hybrid DFT (HSE06) predicts that In on Ge's site next to S on Ge's site in diamond-cubic Ge [Fd-3m] (remark: a level of In_Ge–S_Ge(-1) may be missing) has an association energy (positive if bound) for In_Ge (q = -1) + S_Ge (q = 0) -> (In_Ge-S_Ge) (q = -1) of 0.78 eV.